First-principles data

| formula | space group | system | observed | functional | remark | result |
|---|---|---|---|---|---|---|
| ScNi₆Ge₄ | P6̄m2, hexagonal | Si_Ge center (9-fold site), 1 of 12 replaced | - | DFT-PBEsol | - | substitution energy -0.85 eV |
| HfMoCN | P31m, trigonal | - | - | MACE-MPA-0 (machine-learned potential) | - | bulk modulus 195 GPa |
| La2Mn4RhB4 | Fmmm | - | - | PBEsol+DMFT | - | largest lasting moment of a d shell in the paramagnet 2.171 μB; largest instantaneous moment of a d shell 2.720 μB |
| GdAlO3 perovskite | Pnma | Zn substituting for Al, 1 in 8 | - | DFT-r2SCAN | - | net spin moment of the cell 57 μB; largest spin moment on one atom 6.928 μB |
| Sc₂ZrZn | P4/mmm, tetragonal | - | - | DFT-HSE06 | doubtful: it includes the strain energy of another functional's geometry | energy of formation -0.20 eV/atom |
| TiTaMoAl | P4mm, tetragonal | (110)-oriented surface, 11.5 Å thick film | - | PET-MAD-S 1.6 (machine-learned potential) | - | surface energy 2.41 J/m2 |
| YPt₂B | P3₂12, trigonal | Ir_Pt center, 1 of 18 replaced | - | DFT-HSE06 | - | calculated gap between filled and empty levels 0.000 eV |
| HPN2 | P212121 | (100) surface, 9.3 Å film | - | DFT-HSE06 | doubtful: it includes the strain energy of another functional's geometry | surface energy 2.18 J/m2 |
| Ta₅W₄Mo | P4/mmm, tetragonal | - | - | DFT-r2SCAN | - | density of states within about 0.2 eV of the Fermi level 0.696 states/eV per atom |
| Magnéli phase Ti6O11 | P-1 | - | formation enthalpy = -5248.1 kJ/mol (298 K) | DFT-r2SCAN | - | energy of formation -3.29 eV/atom |
| TaNbPd₄ | Cmmm, orthorhombic | - | - | HISS | - | volume 15.6 Å³/atom |
| Mg₃Zn₅S₅Te₃ | P3m1, trigonal | Sb_Zn center (site 5 of 5), 1 of 15 replaced | - | DFT-r2SCAN | - | net spin moment of the cell 1 μB; largest spin moment on one atom 0.397 μB |